Simulation summary

Na4In3I13 [R3m]
functional: DFT (PBE)
energy of formation: -0.8 eV per atom

Os2SrO6 [Pmma]
functional: r2SCAN meta-GGA
density: 8.16 g/cm³
energy above competing phases: 71 meV/atom
cohesive energy: 5.51 eV/atom

GdNiZn [P-62m]
functional: DFT (PBE)
volume: 18 Å³ per atom

MgPd [P4/mmm], no spin
functional: r2SCAN meta-GGA
energy of formation: -0.7 eV per atom

PtBr4 [I41/a]
functional: r2SCAN+rVV10
calculated band gap: 1.4 eV

LaAuSn [P-6m2], no spin
functional: r2SCAN meta-GGA
energy of formation: -0.9 eV per atom

Ti3Ca2SrN6 [C2/m]
functional: r2SCAN meta-GGA
energy of formation: -1.5 eV per atom

ZnCu2B2S5 [C2]
functional: HSEsol
calculated least direct gap: 3.24 eV
density: 4.20 g/cm³
energy above competing phases: 41 meV/atom

Ga2SnTeSe2 [P3m1]
functional: HSE06 hybrid DFT
calculated band gap: 0.7 eV

AgMg5 [P-62m]
functional: r2SCAN meta-GGA
energy of formation: -0.1 eV per atom

K3V5O10 [P1]
functional: DFT (PBE)
largest atomic moment: 1.04 μB
magnetisation: 0.10 T
size of the spin polarisation at Fermi level: 100 %

RhTlCs2F6 [Fm-3m]
functional: HSE06 hybrid DFT
calculated least direct gap: 4.36 eV

In4FeCdO8 [F-43m]
functional: r2SCAN+U
volume: 13 Å³ per atom

Bi4TeSe2 [R-3m]
functional: r2SCAN+D4
density: 8.26 g/cm³
energy above competing phases: 26 meV/atom
states at Fermi level: 0.02 per eV per atom

Al2Mn2Ca [I4/mmm]
functional: r2SCAN meta-GGA
energy of formation: -0.1 eV per atom

HfCaLi2F8 [I-4]
functional: DFT (PBE)
bulk modulus: 72 GPa